crystal	space group	method	nearest neighbours (Ti–C) [Å]	nearest neighbours (Hf–C) [Å]	nearest neighbours (Ti–As) [Å]	nearest neighbours (Hf–As) [Å]
HfTiCAs	P-6m2	DFT-r2SCAN	2.24	2.29	2.61	2.71